GeO2(110) (rutile, P4_2/mnm, clean surface), etch step (*O)GeCl4 → the surface without it + GeCl4(g) (GeCl4 leaving; once the site has reacted with 4 HCl), computational cell spanning 1.07 nm² in the surface plane | rev-vdW-DF2//r²SCAN+rVV10 (remark: not checked against measurements; sensitive to the slab's thickness) | reaction energy to separated products 0.18 eV
non-crystalline In–Ga–Zn oxide with [In]:[Ga]:[Zn] = 3:2:1, O atom (bonded to 1 In, 1 Ga and 1 Zn; 2.96 Å from the defect) at an O vacancy (charge +2; the missing O was bonded to 1 In, 1 Ga and 1 Zn; nearest metals Ga at 2.2 Å, In at 2.5 Å, Zn at 2.6 Å, In at 3.1 Å and Ga at 3.5 Å) | LAK on r²SCAN geometries (remark: such values missed their lab check; a learned potential made the glass) | ¹⁷O quadrupole coupling constant (C_Q) 4.03 MHz
pristine Cr2O3(01-12) surface, reaction Cr* + 3 HCOOH(g) → Cr vacancy holding 3 H + Cr(HCOO)3(g) at a top Cr atom (originally bonded to 5 O), simulation cell with a 1.32 nm² cross-section parallel to the surface | RPBE//r²SCAN+rVV10 (remark: r2SCAN+rVV10 missed its lab check on which materials etch; the last uptake includes an O atom's return to its site) | overall reaction energy per atom removed -0.51 eV
aluminum nitride (AlN), Al on the N site, M_tot = 2 μ_B at q = +2, M_tot = 3 μ_B at q = +1 | HISS + one-dimensional multiphonon theory with HSE06 coupling (remark: other routes probably dominate; such values missed their lab check badly, and real capture can be far faster) | electron trapping cross-section at room temperature, direct multiphonon mechanism, trap charge +2 before capture 9.6e-23 cm²
rutile O2Sn (P4_2/mnm, #136), Y replacing Sn, charge +1, spin 1, about C2v symmetry, nucleus: Y with 6 O at 2.12 to 2.40 Å, part of the defect, 2.4 Å from the atom with the most spin | HSE06 hybrid DFT (remark: the isotropic part lacks core polarization) | ⁸⁹Y principal hyperfine coupling constant (smallest in magnitude) 4.34 MHz | intermediate-magnitude principal value of the ⁸⁹Y hyperfine tensor 4.40 MHz | largest-magnitude principal component of A(⁸⁹Y) 4.42 MHz
TiN (Fm-3m), (243) surface, unreconstructed, vicinal to N-ended (111), second lowest-energy edge termination in PBEsol at midway chemical potentials, whose least coordinated atom is N with 2 neighbours, stoichiometric | RPBE on rescaled PBEsol geometries (remark: not checked against measurements) | WF 6.25 eV [experiment: TiN (Fm-3m): work function 3.74 eV]
the gas-phase ligand exchange Ni(CH2CHCH2)Cp + Al(N(CH3)2)3 → Ni(N(CH3)2)Cp + Al(CH2CHCH2)(N(CH3)2)2 | PW6B95-D3(BJ) on a saddle from the learned potential OrbMol-v2 (remark: not checked against measurements; DFT didn't confirm this saddle) | electronic energy of the transition state for step 1 of 2 on the singlet pathway relative to the separated reactants -10.8 kJ/mol
3C-CSi, C on the Si site next to a H interstitial defect, 3C polytype, charge 0, spin 1/2, about C3v symmetry, nucleus: Si with 4 C at 1.88 to 1.90 Å, 2.63 Å from the atom with the most spin, mean of 3 alike | r²SCAN on HSE06 geometries (remark: the isotropic part lacks core polarization) | isotropic HFCC of ²⁹Si -46.7 MHz | ²⁹Si anisotropic hyperfine parameter b (with A∥ = a + 2b) -2.93 MHz
pristine (110) facet of Ta, ordered monolayer of the sulfonic acid C8H18O3S (R-SO3H → RSO3* + ½ H2, R = octyl), grafting density 4.35 molecules/nm², 1 per simulation cell | BEEF-vdW on rev-vdW-DF2 geometries (remark: not checked against measurements) | SAM formation energy per molecule vs the unfunctionalized surface and gas-phase precursor (negative if exothermic) -2.73 eV | bare-substrate work function 5.01 eV
[Ta(C7H4O3)(OH)3(H2O)] (solvent: water), distorted octahedral, singlet, ligand bound by 1 carboxyl O and 1 phenolic O; ligand, in any protonation state: salicylate | B3LYP-D4/C-PCM with no outer waters | bond length from Ta to the phenolic O of the ligand 1.988 Å | bond distance between the tantalum centre and the carboxyl O donor atom 2.041 Å | shortest tantalum–hydroxide bond length 1.917 Å | maximum Ta–OH bond distance 1.926 Å | Ta–OH2 bond length 2.294 Å
amorphous In-Ga-Zn oxide (In:Ga:Zn = 1:2:1), hydroxyl's O at interstitial H (charge +1) | HSE06 on r²SCAN geometries (remark: such values missed their lab check; a learned potential made the glass; some sites include a lasting rearrangement of the glass) | ¹⁷O NMR quadrupolar coupling magnitude abs(C_Q), averaged over the 3 sites with 2 O–In and 1 O–Zn bonds each 5.93 MHz | ¹⁷O NMR quadrupolar coupling magnitude abs(C_Q), averaged over the 5 sites with 1 O–In and 1 O–Ga bonds each 5.95 MHz | size of the quadrupole coupling C_Q of ¹⁷O, mean over the 3 sites where it's bonded to 1 In, 1 Ga and 1 Zn 5.27 MHz
Pd2Al3 (P-3m1), free-standing 0.21 nm thick (11-20) film, 1 atomic layer | RPBE on rescaled r²SCAN geometries | density of states at the Fermi level 0.668 states/(eV atom)
gallium nitride (GaN), As replacing N next to Sc replacing Ga, charge +2, spin 1, about Cs symmetry, nucleus: Ga with 3 N at 1.89 to 1.91 Å and 1 As at 2.41 Å, 2.41 Å from the atom with the most spin, mean of 2 alike | r²SCAN on HSE06 geometries (remark: the isotropic part lacks core polarization; in a test radical the isotropic part was over 25% off the all-electron value) | Fermi contact term for ⁶⁹Ga -67.3 MHz | anisotropic part (A∥ − a_iso)/2 of the ⁶⁹Ga hyperfine interaction 12.4 MHz
a-GaZnO (Ga:Zn = 2:1), O atom (bonded to 3 Ga and 1 Zn; 2.60 Å from the defect) at an O vacancy (charge 0; the missing O was bonded to 2 Ga and 1 Zn; nearest metals Ga at 1.5 Å, Ga at 1.5 Å, Zn at 2.3 Å, Ga at 2.9 Å and Ga at 3.3 Å) | r2SCAN meta-GGA (remark: such values missed their lab check; a learned potential made the glass) | ¹⁷O quadrupole coupling constant (C_Q) 4.31 MHz | electric-field-gradient (EFG) asymmetry η 0.59
zinc-blende GeSi, Au replacing Si, an ordered alloy, charge 0, spin 1/2, about Cs symmetry, nucleus: Si with 4 Ge at 2.35 to 2.40 Å, 4.78 Å from the atom with the most spin | PBEsol on HSE06 geometries (remark: not the lowest state that a search found; the ground state is unsure; sensitive to the k-mesh) | net spin within the atom's Voronoi cell -0.001 electrons
baddeleyite-type HfO2, S replacing O next to Sn replacing Hf, charge -1, spin 1/2, on the O site with 3 Hf at a mean 2.08 Å, about C1 symmetry, nucleus: O with 3 Hf at 2.11 to 2.19 Å, 2.46 Å from the atom with the most spin | PBEsol on HSE06 geometries (remark: this charge is never the stable one) | isotropic part of the ¹⁷O hyperfine tensor -27.1 MHz | ¹⁷O anisotropic hfi parameter (A∥ − a)/2 -3.89 MHz | ¹⁷O quadrupolar coupling constant CQ -0.69 MHz | net spin within the atom's Voronoi cell 0.040 electrons
β-N4Si3 (P6_3/m, #176), C replacing Si, M_tot = 0 μ_B at q = -2, M_tot = 1 μ_B at q = -3 | r2SCAN meta-GGA (remark: one charge is never the lowest (negative U); one vibration describes it poorly; from an extrapolated curve; such values missed their lab check) | Huang–Rhys factor S for relaxation in charge state -3 from the geometry of charge state -2 47
diamond (C), Bi on a lattice site, charge-neutral paramagnetic centers with 1 unpaired electron, N_def = 1×10^20 cm^-3 | HSE06 (partly with r²SCAN force constants) + T-matrix and Boltzmann transport (remark: the same calculation in r2SCAN missed its lab check; leaves out scattering by the defect's spin or reorientation; from a small supercell, whose images affect the defect strongly) | lattice thermal conductivity at room temperature with defect scattering from the mass difference only 515 W/m-K | lattice thermal conductivity at room temperature with defect scattering from force-constant changes only 628 W/m-K
first intermediate in the aqueous cleavage of the Si-Si bond of Si(OH)-Si at a corner of a ten-atom cage cut from silicon and capped with H, as on a (111) face (a cluster model of silicon) by NH2O⁻, 3 further explicit waters, etchant at 1 mol/L, associative path; at this point: adduct | B3LYP-D4/C-PCM | Si–Si(leaving group) distance 2.496 Å
the reaction AlI3* → AlI2* + I* on Al/Rh-terminated RhAl(110) precovered with 11.9 F per nm², 1.01 nm² cell | harmonic transition-state theory on rev-vdW-DF2 (remark: this method missed its lab check on clean surfaces' barriers; the layer has a lower arrangement that the search missed; the saddle has no imaginary mode on a rigid slab; the surface itself rearranges; counts from the reactant's rearranged layer; may include a further rebuilding of the surface; any barrier to entering the layer is left out; may be too fast, as any rise to the separated fragments isn't counted) | log10 of the reactive sticking probability at 300 °C, assuming no blocking by the layer 0.0
silicon and tin co-doped tetragonal-phase HfO2 (P42/nmc), at 6.25% and 6.25% of cation sites, respectively, cell and ions relaxed to zero stress, single Hf28Si2Sn2O64 SQS cell | r²SCAN+rVV10 (remark: the tetragonal cell is distorted, and is tetragonal only on average) | effective number of nearest neighbors of Si 4.0 | average length of bonds to Si 1.657 Å | effective number of nearest neighbors of Hf 6.3 | average length of bonds to Hf 2.118 Å | effective number of nearest neighbors of Sn 6.2 | average length of bonds to Sn 2.091 Å
MoSi2 growth on Si-terminated h-MoSi2(10-11) by thermal ALD with sequential MoI4 and Si2H6 pulses, doses: 10 Pa for 2 s then 100 Pa for 10 s, with 5 s purges | a mean-field microkinetic model on r²SCAN+rVV10//rev-vdW-DF2 (worse than guessing on published processes) (remark: this model missed its lab check; growth from the precursor alone may be false; saturation is unsure, as dense layers rebuild the surface; self-limited growth, off the film's composition) | net GPC (Mo, 200 °C) 1.5 atoms/nm² | net GPC (Si, 200 °C) 0.98 atoms/nm²
baddeleyite (O2Zr), Al replacing Zr next to Y replacing Zr, charge state -2 | r2SCAN meta-GGA (remark: such values missed their lab check, which had only other elements) | initial-state Zr 3d core-level shift ΔEB with respect to the perfect crystal for the atom at 2.9 Å from the defect centre -0.66 eV | initial-state Zr 3d core-level shift ΔEB with respect to the perfect crystal for the atom at 3.0 Å from the defect centre -0.40 eV
amorphous In-Ga oxide (In:Ga = 1:5), In atom (bonded to 5 O; 3.59 Å from the defect) at an O vacancy (charge +2; the missing O was bonded to 2 In and 2 Ga; nearest metals Ga at 1.7 Å, Ga at 2.2 Å, In at 2.5 Å, In at 2.9 Å and Ga at 3.1 Å) | r2SCAN meta-GGA (remark: not checked against measurements; a learned potential made the glass; includes a lasting rearrangement of the glass; without the cell's charged background, about 0.2 eV higher per unit of positive charge; with the core hole its sign may differ) | initial-state In 1s core-level binding energy shift relative to the In average in the defect-free film -0.41 eV | defect-induced initial-state shift in the In 1s binding energy of the same atom 0.18 eV